OSiMe3- and OH-terminated amorphous SiO$_{2}$ (2.1 and 2.1 per nm², respectively), C atom (in C7H6O; bonded to 3 C) of reacted benzaldehyde (turned into C8H9O (with CH3 from the slab, on Si)), surface coverage 0.69 nm⁻² | r2SCAN ΔSCF on r2SCAN+rVV10 geometries (remark: not checked against measurements; one small patch, and a learned potential made the glass; the surface is metastable, as it has a lower form; other products may be lower) | core-level C 1s binding-energy shift (relative to C bonded to 3 C in gaseous benzaldehyde) -1.40 eV | initial-state part of the C 1s shift (relative to C bonded to 3 C in gaseous benzaldehyde) -0.55 eV | final-state (screening) part of the C 1s shift (relative to C bonded to 3 C in gaseous benzaldehyde) -0.85 eV